{"compound": "MgHg2ZnSe4", "space_group": "R3m", "system": "ε = +2.4% along [0001], all other strain components zero", "method": "rVV10", "strain energy [meV atom⁻¹]": 3.775, "σ (uniaxial, tension positive) [GPa]": 1.769}
{"compound": "K3SbTe4", "space_group": "I-43m", "method": "vdW-DF-C09", "V/N [Å3/atom]": 36.0}
{"compound": "Pb3Sn2S4Se", "space_group": "R3m", "system": "-1.6% biaxial strain in the (0001) plane", "method": "PET-OMAD-S (machine-learned potential)", "V/N [Å3/atom]": 25.1}
{"compound": "η-Ti3N2", "space_group": "R-3m", "system": "at 15 GPa", "method": "HSE12", "remark": "without LO-TO splitting", "highest-frequency Γ mode without LO–TO splitting [1/cm]": 634}